Computed values

When the (301) face of Pd8Bi intermetallic in I4/mmm, tetragonal is calculated with DFT (r2SCAN), the r2SCAN-calculated energy of nondissociative adsorption of H2S is -0.82 eV.
We ran DFT (r2SCAN) on the (010) face of NdNiAl4 intermetallic in Cmcm, orthorhombic and found that its r2SCAN-calculated energy of nondissociative adsorption of H2S is -0.80 eV.
We ran DFT (r2SCAN) on the A15 V3Pd(100) surface in Pm-3n, cubic and found that its r2SCAN-calculated energy of nondissociative adsorption of H2S is -1.25 eV.
When the Ni3Ti-type ZrPd3(0001) surface is calculated with DFT (r2SCAN), the r2SCAN-calculated energy of nondissociative adsorption of H2S is -0.68 eV.
We ran DFT (r2SCAN) on the (001) face of chromium palladium platinum telluride CrPd5PtTe2 in I4mm, tetragonal and found that its r2SCAN-calculated energy of nondissociative adsorption of H2S is -0.44 eV.
We ran DFT (r2SCAN) on the (0001) surface of La2Pt6Al in R-3m and found that its r2SCAN-calculated energy of nondissociative adsorption of H2S is -0.92 eV.
When the (110) face of Pd4ZnIn3 intermetallic in P4/mmm, tetragonal is calculated with DFT (r2SCAN), the r2SCAN-calculated energy of nondissociative adsorption of H2S is -0.32 eV.
We ran DFT (r2SCAN) on the (010) surface of Mg5Pd6Bi in Cmmm and found that its r2SCAN-calculated energy of nondissociative adsorption of H2S is -0.35 eV.